First-principles data

Formula & Method & Remark & Result \\
\hline
Al$_x$Ga$_{1-x}$Sb (x = 0.9375)/InAs$_{1-x}$P$_x$ (x = 0.125) heterojunction on InAs(110) & HSE06+SOC & - & CBO (InAs$_{0.875}$P$_{0.125}$ − Al$_{0.9375}$Ga$_{0.0625}$Sb) -1.302 eV; VBO (Al$_{0.9375}$Ga$_{0.0625}$Sb − InAs$_{0.875}$P$_{0.125}$) 0.327 eV; computed band gap E$_g$ of Al$_{0.9375}$Ga$_{0.0625}$Sb 1.345 eV; computed band gap E$_g$ of InAs$_{0.875}$P$_{0.125}$ 0.370 eV \\
Mo2N on InP(001) & r2SCAN with HSE06 band edges & this method failed its lab check & E$_c$ − E$_F$ at the interface 0.28 eV; E$_F$ − E$_v$ at the interface 1.06 eV \\
In$_x$Al$_{1-x}$P (x = 0.875)/In$_{0.5}$Ga$_{0.5}$As$_{0.875}$P$_{0.125}$ heterojunction on In$_{0.875}$Al$_{0.125}$P(110) & HSE06+SOC & - & CBO (In$_{0.5}$Ga$_{0.5}$As$_{0.875}$P$_{0.125}$ − In$_{0.875}$Al$_{0.125}$P) -0.355 eV; VBO (In$_{0.875}$Al$_{0.125}$P − In$_{0.5}$Ga$_{0.5}$As$_{0.875}$P$_{0.125}$) -0.474 eV; computed band gap E$_g$ of In$_{0.875}$Al$_{0.125}$P 1.665 eV; computed band gap E$_g$ of In$_{0.5}$Ga$_{0.5}$As$_{0.875}$P$_{0.125}$ 0.836 eV \\
Re$_2$P/4H-SiC(0001) & r2SCAN with HSE06 band edges & this method failed its lab check & E$_c$ − E$_F$ at the interface 0.03 eV; E$_F$ − E$_v$ at the interface 3.11 eV \\